- a-SiO2, one triplet O2 molecule: rev-vdW-DF2 on r²SCAN+rVV10 geometries (remark: not checked against measurements; a learned potential made the glass; the search can miss sites where the gas takes an electron or reacts) solution energy at the lowest site (from the free gas, negative if bound, median over 5 cells) -0.25 eV